Computed values

SrB₄O₇ (space group Fmm2, no. 42) / r2SCAN meta-GGA / net spin moment: 0.00 Bohr magnetons per atom